non-crystalline RuO$_{2}$ skin on Ru(0001) carrying 3.8 OH groups per nm² (native oxide of ruthenium, modelled), reaction WF6 → WF5* + F* (with further changes of bonds), at a gas pressure of 10 Pa, in a 1.57 nm² simulation cell | transition-state theory on optB88-vdW//r²SCAN+rVV10 (remark: r2SCAN+rVV10 missed its lab check on sticking probabilities; its electronic state is in doubt; one patch of a glass that a learned potential made; other bonds change too) | log10(k_−1/s⁻¹) for the reverse step at 250 °C: 2.4
clean (100)-oriented TiC surface, reaction MoF6 → MoF4* + F* + F* (in which further bonds part too), at a gas pressure of 10 Pa, in a 1.21 nm² simulation cell | transition-state theory on rev-vdW-DF2//r²SCAN+rVV10 (remark: this method missed its lab check on sticking probabilities; a lower path may exist; other bonds change too; the saddle covers only part of the step; the saddle may be that of another motion) | log10(k_−1/s⁻¹) for the reverse step at 250 °C: 6.8 | lg of the reactive collision probability at the surface at 250 °C: 0.0
bare TiN(100), reaction MoO2Br2 → MoO2Br* + Br* at a full inhibitor layer of acetylacetone (enol) (bound by Hacac → C5H7O2* + ½ H2; 3.4 per nm²), 1.78 nm² cell, gas at 10 Pa | transition-state theory on optB88-vdW//r²SCAN+rVV10 (remark: not checked against measurements; from a constrained structure, not a true saddle; its electronic state is in doubt; with estimated vibrations) | log10(k_−1/s⁻¹) for the reverse step at 400 °C: 7.8
bare W(110), reaction AlMe2(OiPr) → AlC4H10O* + CH3* (AlMe2(OiPr) = isopropoxodimethylaluminium), 1.13 nm² cell, gas at 10 Pa | transition-state theory on r²SCAN+rVV10 (remark: this method missed its lab check on sticking probabilities; an unconfirmed saddle; with estimated vibrations) | log10(k_−1/s⁻¹) for the reverse step at 250 °C: 8.0 | lg(r$_{f}$ / s⁻¹) per site, reverse reaction excluded, T = 250 °C: 4.3
pristine C54-TiSi$_{2}$(001), reaction RuCp2 → C10H9Ru* + H* (by C-H scission, with further changes of bonds; RuCp2 = bis(cyclopentadienyl)ruthenium), at a gas pressure of 10 Pa, in a 1.57 nm² simulation cell | transition-state theory on optB88-vdW//r²SCAN+rVV10 (remark: r2SCAN+rVV10 missed its lab check on sticking probabilities; a higher saddle may lie on the way; other bonds change too; the slab has a lower form) | log10(k_−1/s⁻¹) for the reverse step at 250 °C: 3.6 | lg of the reactive collision probability at the surface at 250 °C: 0.0
bare Mo(110) surface, reaction InCp → In* + C5H5* (InCp = (cyclopentadienyl)indium), at a gas pressure of 10 Pa, in a 1.12 nm² simulation cell | transition-state theory on rev-vdW-DF2//r²SCAN+rVV10 (remark: this method missed its lab check on sticking probabilities; a higher saddle may lie on the way) | log10(k_−1/s⁻¹) for the reverse step at 250 °C: 1.0 | lg of the reactive collision probability at the surface at 250 °C: 0.0
amorphous Al$_{2}$O$_{3}$ surface with an OH density of 7.2 nm⁻², reaction O-H* + CoCp(CO)2 → O-Co(CO)2* + CpH (CoCp(CO)2 = dicarbonyl(cyclopentadienyl)cobalt), at a gas pressure of 10 Pa, in a 1.11 nm² simulation cell | transition-state theory on HSE06-D3(BJ)//r²SCAN+rVV10 (remark: r2SCAN+rVV10 missed its lab check on sticking probabilities; one patch of a glass that a learned potential made; the slab has a lower form) | log10(k_−1/s⁻¹) for the reverse step at 250 °C: 7.8 | lg of the reactive collision probability at the surface at 250 °C: -11.6
amorphous HfO$_{2}$ surface with an OH density of 6.7 nm⁻², reaction Hf(NEtMe)4 → HfC12H32N4(H)* (in which the surface's O-H bond parts, with what it took from the surface in brackets; Hf(NEtMe)4 = tetrakis(ethylmethylamido)hafnium) at a full inhibitor layer of trimethoxy(propyl)silane (bound by Si(nPr)(OMe)3 + H* → SiC5H13O2* + CH4O; 2.5 per nm²), at a gas pressure of 10 Pa, in a 1.19 nm² simulation cell | transition-state theory on r²SCAN+rVV10 (remark: not checked against measurements; an unconfirmed saddle; one patch of a glass that a learned potential made; other bonds change too; with estimated vibrations) | log10(k_−1/s⁻¹) for the reverse step at 250 °C: 3.2
bare Ru(0001) surface, reaction Hf(NMe2)4 → C8H23HfN4* + H* (by C-H scission; Hf(NMe2)4 = tetrakis(dimethylamido)hafnium) at a full inhibitor layer of butanal (bound by butanal → C4H7O* + ½ H2; 3.8 per nm²), at a gas pressure of 10 Pa, in a 1.57 nm² simulation cell | transition-state theory on r²SCAN+rVV10 (remark: not checked against measurements; a product has no bond to the surface, and might desorb; with estimated vibrations) | log10(k_−1/s⁻¹) for the reverse step at 250 °C: 8.0
amorphous SiO$_{2}$ surface with an OH density of 4.1 nm⁻², reaction O-H* + SiH3Cl → O-SiH3* + HCl, at a gas pressure of 10 Pa, in a 1.45 nm² simulation cell | transition-state theory on ωB97M-V//r²SCAN+rVV10 (remark: r2SCAN+rVV10 missed its lab check on sticking probabilities; one patch of a glass that a learned potential made; the reference surface relaxed to a lower form; the slab has a lower form) | log10(k_−1/s⁻¹) for the reverse step at 250 °C: 2.0 | lg of the reactive collision probability at the surface at 250 °C: -9.3
amorphous Si3N4 with 4.3 NH2 and 4.3 NH per nm², reaction C7H5O2* + H* → PhCOOH at a full inhibitor layer of benzoic acid (bound by PhCOOH + NH2* → C7H5O2* + NH3; 4.3 per nm²), 1.16 nm² cell | transition-state theory on rev-vdW-DF2//r²SCAN+rVV10 (remark: r2SCAN+rVV10 missed its lab check on layers' densities and losses; its edge-sharing tetrahedra may be unusually reactive; one patch of a glass that a learned potential made; other bonds change too; the saddle may be that of another motion; the slab has a lower form) | log10(k_−1/s⁻¹) for the reverse step at 250 °C: 12.1
Si(100)-(2×1), with one Cl on each dimer atom, reaction HfCl4 → HfCl4 (which only trades Cl with the surface, and is left with no bond to it), 1.18 nm² cell, gas at 10 Pa | transition-state theory on r²SCAN+rVV10 (remark: this method missed its lab check on sticking probabilities; a product has no bond to the surface, and might desorb) | log10(k_−1/s⁻¹) for the reverse step at 250 °C: 3.3
bare Pt(111) surface, reaction MoO2Cl2 → MoO2Cl* + Cl* at a full inhibitor layer of bis(dimethylamino)dimethylsilane (bound by SiMe2(NMe2)2 → SiC6H17N2* + ½ H2; 1.2 per nm²), at a gas pressure of 10 Pa, in a 1.67 nm² simulation cell | transition-state theory on rev-vdW-DF2//r²SCAN+rVV10 (remark: not checked against measurements; from a constrained structure, not a true saddle; with estimated vibrations) | log10(k_−1/s⁻¹) for the reverse step at 400 °C: 11.6 | lg(r$_{f}$ / s⁻¹) per site, reverse reaction excluded, T = 400 °C: 4.2
bare Cu(111) surface, reaction C4H9S* + NH3 → BuSH + NH2* at a full inhibitor layer of butanethiol (bound by BuSH → C4H9S* + ½ H2; 6.1 per nm²), at a gas pressure of 10 Pa, in a 1.48 nm² simulation cell | transition-state theory on rev-vdW-DF2//r²SCAN+rVV10 (remark: r2SCAN+rVV10 missed its lab check on layers' densities and losses; a higher saddle may lie on the way) | log10(k_−1/s⁻¹) for the reverse step at 250 °C: 12.8 | lg of the reactive collision probability at the surface at 250 °C: -19.1
amorphous Ta$_{2}$O$_{5}$ surface with an OH density of 4.7 nm⁻², reaction O-H* + HfCp(OMe)3 → O-Hf(C5H5)(OMe)2* + MeOH (HfCp(OMe)3 = (cyclopentadienyl)trimethoxohafnium), at a gas pressure of 10 Pa, in a 1.27 nm² simulation cell | transition-state theory on HSE06-D3(BJ)//r²SCAN+rVV10 (remark: r2SCAN+rVV10 missed its lab check on sticking probabilities; one patch of a glass that a learned potential made; the slab has a lower form; with estimated vibrations) | log10(k_−1/s⁻¹) for the reverse step at 250 °C: 9.6 | lg of the reactive collision probability at the surface at 250 °C: 0.0
hydroxylated monoclinic ZrO$_{2}$(-111) with 4.5 bridging OH nm⁻², reaction O-H* + MoCp2H2 → O-MoH2(C5H5)* + CpH (MoCp2H2 = bis(cyclopentadienyl)dihydridomolybdenum), at a gas pressure of 10 Pa, in a 1.33 nm² simulation cell | transition-state theory on ωB97M-V//r²SCAN+rVV10 (remark: r2SCAN+rVV10 missed its lab check on sticking probabilities; its electronic state is in doubt) | log10(k_−1/s⁻¹) for the reverse step at 250 °C: 5.2 | lg of the reactive collision probability at the surface at 250 °C: -13.8
Cu$_{2}$O(100) with 5.6×10¹⁴ cm⁻² bridging OH (copper native oxide model), reaction HfI4 → HfI3* + I* (with one of the surface's OH pulled off it and onto the Hf in the product's settled form), at a gas pressure of 10 Pa, in a 1.43 nm² simulation cell | transition-state theory on HSE06-D3(BJ)//r²SCAN+rVV10 (remark: r2SCAN+rVV10 missed its lab check on sticking probabilities; a lower path may exist; the saddle covers only part of the step) | log10(k_−1/s⁻¹) for the reverse step at 250 °C: -1.3 | lg of the reactive collision probability at the surface at 250 °C: 0.0